DFT results

* OsTe2 (space group Pa-3): DFT-PBEsol shear modulus (VRH average) 95.79 GPa, E_VRH 236.6 GPa, elastic constant C11 308.2 GPa, elastic constant C12 68.83 GPa, elastic constant C44 82.48 GPa, VRH Poisson's ratio 0.235
* trilithium antimonide (Li3Sb) (space group Fm-3m, No. 225), (001) in-plane biaxial strain of +0.8%: DFT (LDA) electron band mass 0.38 mₑ